thermal ALD of CoSi2 on Co/Si-terminated CoSi2(110) from Co(acac)2, then SiH4, then H2, doses: 10 Pa for 2 s then 100 Pa for 10 s then 100 Pa for 10 s, with 5 s purges, acac: acetylacetonate | a mean-field microkinetic model on RPBE//rev-vdW-DF2 (worse than guessing on published processes) (remark: this model missed its lab check; the model has no sink for the precursor's carbon, so any that stays limits growth; saturation is unsure, as dense layers rebuild the surface; no growth of CoSi2; that may be false, as this functional puts deposition too far uphill; not yet steady) | net Co growth per cycle (100 °C): 0.00 atoms/nm² | net Si growth per cycle (100 °C): 0.0064 atoms/nm²
thermal ALD of Co on Co(0001) using CoCl₂ and Zn(C₂H₅)₂, doses: 10 Pa for 2 s then 100 Pa for 10 s, with 5 s purges | a mean-field microkinetic model on rev-vdW-DF2 (worse than guessing on published processes) (remark: this model missed its lab check; growth may be false or begin too cold, as the functionals may put it too far downhill; saturation is unsure, as dense layers rebuild the surface; by-products leave only because the model's crowding weakens their binding; the cycles deposit an excess of the co-reactant's metal, off the film's composition, with solid C favoured; the outcome rests on a by-product's vapour pressure, which is very unsure; growth may be false, as a reactant would probably just condense) | net Co growth per cycle (100 °C): 19 atoms/nm²